We ran PBE on AlSb in Pmmn (+1.6% biaxial strain in the (100) plane, other dimensions held) and found that its nearest-neighbor distance averaged over all atoms is 2.904 Å, its shortest bond length from Al to its first coordination sphere is 2.904 Å and its first-shell Al bond distance (max.) is 2.932 Å.

When a sheet of InGaTe2 is calculated with PBEsol, the nearest-neighbor distance averaged over all atoms is 2.677 Å, the thickness between the outermost atoms is 5.288 Å, the unit-cell edge length a is 4.161 Å and the mean Te-site bond distance (CN = 3) is 2.754 Å.

When rhombohedral KNbO3 in R3m (+2% uniaxial strain along [11-20], other dimensions held) is calculated with PBEsol, the nearest-neighbor distance averaged over all atoms is 2.064 Å, the shortest bond length from Nb to its first coordination sphere is 1.890 Å and the first-shell Nb bond distance (max.) is 2.162 Å.

We ran PBEsol on monoclinic CuLaS2 in P21/c (ε = +2% along [010], all other strain components zero) and found that its nearest-neighbor distance averaged over all atoms is 2.456 Å, its shortest bond length from La to its first coordination sphere is 2.859 Å and its first-shell La bond distance (max.) is 3.507 Å.